compound, case, method, remark, maximum Gibbs energy rise from the reactants or any minimum to a later transition state at 25 °C [kJ mol⁻¹]
hydrolytic Si–O bond scission of Si(OH)3-OH by H3O⁺ in aqueous acid, "3 further explicit waters, etchant at 1 mol/L, an alternative to the lowest path found, associative path", r2SCAN-D4/SMD//B3LYP-D4, "this method missed its lab check; probably too high, as the hydronium must stay beside the bond", 67.0